DFT results

Cd3ZnS3Te (space group R3m), Se_Te, 1 of 4 replaced by OFR2 (remark: doubtful: it includes the strain energy of another functional's geometry) → substitution energy E_sub -0.63 eV
La3AgSnS7 (space group P63), I substituting for S (site 3 of 3), 1 in 28 by r2SCAN+D3(BJ) (remark: doubtful: it includes the strain energy of another functional's geometry) → substitution energy E_sub 1.94 eV
TiCu2Al (space group Fm-3m), Zn_Ti, 1 of 8 replaced by PBEsol → substitution energy E_sub 1.02 eV
Ti3InN (space group R-3m), Cd_Ti, 1 of 21 replaced by LDA (remark: doubtful: it includes the strain energy of another functional's geometry) → substitution energy E_sub 2.94 eV
VPd12 (space group Im-3), Au_Pd, 1 of 24 replaced by SevenNet-0 (machine-learned potential) → substitution energy E_sub -0.07 eV
silica (SiO2) (space group I-42d), Au_Si, 1 of 16 replaced by PBEsol → substitution energy E_sub 11.82 eV
Mg13Ag2 (space group P-1), Cd_Ag, 1 of 6 replaced by HSE06 (remark: doubtful: the k-mesh, or the interpolation on it, may be too coarse) → substitution energy E_sub 0.25 eV
1T-hafnium ditelluride (space group P-3m1), As_Te, 1 of 18 replaced by SOGGA (remark: doubtful: it includes the strain energy of another functional's geometry) → substitution energy E_sub 0.62 eV